Simulation summary

We ran an independent-particle absorption spectrum with spin-orbit coupling (PBE, with HSE06's shift) on Mg2OsH6 (#148) (gap: HSE06, wavelength: 532, thickness: 500) and found that its Abbe number with SOC is 31.2.
We ran an independent-particle absorption spectrum with spin-orbit coupling (PBE, with HSE06's shift) on Ba2LuSbO6 (#225) (gap: HSE06, wavelength: 266, thickness: 500) and found that its Abbe number with SOC is 46.1.